First-principles data

BL PdCl2 by r²SCAN+rVV10 (remark: this method failed a lab check: normal stiffness) => normal stiffness Kn 53.5 GPa/nm
ThRh3(111) on hexagonal silicon nitride (10-10) by r²SCAN+rVV10 (remark: this method failed a lab check: work of separation) => work of separation 2.90 J m-2
Nb5Se4(100) on TiW(100) [bcc (100)] by r²SCAN+rVV10 => work of separation 2.09 J m-2, minimum atom–atom distance between film and substrate 2.44 Å, contact potential across the interface 0.18 eV
molybdenum trioxide (100) on aluminum phosphide (110) by r²SCAN+rVV10 => work of separation 1.00 J m-2, minimum atom–atom distance between film and substrate 1.67 Å, interface dipole 1.21 eV
Pd2B on InGaAs2(001) by r2SCAN => γ_int 0.47 J m-2
V3Ge on a Ga2AsSb(001) substrate by r2SCAN => γ_int 1.26 J m-2
crystalline CrNi–zirconia interface by r2SCAN (remark: a learned potential made the glass; this method failed its lab check) => effective metal work function 4.162 eV
barium metaniobate (021)/silicon(100) by r²SCAN+rVV10 with HSE06 band edges => valence band lineup (BaNb2O6 measured from Si) -3.43 eV, conduction band lineup (BaNb2O6 measured from Si) -0.21 eV
osmium(0001)/molybdenum dioxide (010) (tugarinovite structure) by r²SCAN+rVV10 => work of separation 2.12 J m-2, work of adhesion (capped at twice the metal surface energy) 2.12 J m-2, equilibrium wetting angle θeq 115 °, film–substrate separation 1.73 Å
junction between KSb0.5Ta0.5O3 and potassium tantalate on a (001) AgNbO3 substrate by a dielectric-dependent hybrid with spin–orbit coupling (remark: this method failed a lab check: barrier for electrons) => conduction band lineup (KTaO3 measured from KSb0.5Ta0.5O3) -1.165 eV
Ir3Nb–alumina interface by r2SCAN (remark: a learned potential made the glass) => vacuum work function of the electrode cleaved from the insulator 4.448 eV, unrelaxed work of separation 1.925 J m-2
junction between cadmium selenide and zinc telluride on a (001) ZnTe substrate by HSE06 with spin–orbit coupling => conduction band lineup (ZnTe measured from CdSe) 1.375 eV, valence band lineup (CdSe measured from ZnTe) -0.768 eV, theoretical energy gap of CdSe 1.381 eV, theoretical energy gap of ZnTe 1.989 eV [measured: the interface of ZnTe with CdSe: conduction band offset = 1.35 eV (ZnTe's edge is the higher, film), valence band offset = 0.64 eV (ZnTe's edge is the higher, film)]